First-principles data

TaSn in Pmm2 | DFT (r2SCAN) | ΔHf: 0.05 eV/atom
monoclinic PbSn2 in C2/m, monoclinic | DFT (r2SCAN) | ΔHf: 0.08 eV/atom
NiCo3S4 in P-3m1 | r2SCAN+rVV10 | ΔHf: -0.49 eV/atom
tetragonal Tb2Er2Fe2NiCuC4 in P-4m2, tetragonal | DFT (r2SCAN) | ΔHf: -0.37 eV/atom
tetragonal NaBiSn2Te4 in P4/mmm, tetragonal | r2SCAN+rVV10 | ΔHf: -0.42 eV/atom
CuAuTa2Se5 in P2/m | r2SCAN+rVV10 | ΔHf: -0.55 eV/atom
monoclinic AlNbO3 in C2/m, monoclinic | DFT (r2SCAN) | ΔHf: -2.89 eV/atom
monoclinic CuCo2Se3 in P2_1/m, monoclinic | r2SCAN+rVV10 | ΔHf: -0.23 eV/atom
tetragonal TaRhZn in P4/nmm, tetragonal | DFT (r2SCAN) | ΔHf: -0.48 eV/atom
tetragonal BaZnSb2O5 in P4mm, tetragonal | DFT (r2SCAN) | ΔHf: -1.76 eV/atom
monoclinic Sn3Se5 in P2_1/m, monoclinic | r2SCAN+rVV10 | ΔHf: -0.42 eV/atom
monoclinic GaGe3N5 in Pm, monoclinic, treated as non-magnetic | DFT (r2SCAN) | ΔHf: -0.22 eV/atom